Compound, Symmetry, Functional, Result
YRu2P2, I4/mmm, optB88-vdW, mean atomic volume 16.0 Å^3/atom
tetragonal YPt3Ga4, P4/mmm, r2SCAN-L, average DOS within approximately ±0.2 eV of the Fermi level 0.465 states/eV per atom